formula; symmetry; functional; formation energy per atom [eV atom⁻¹]; experimental value
cubic BaF2; Fm-3m; BEEF-vdW; -4.1; formation enthalpy = -1207.1 kJ/mol (298 K)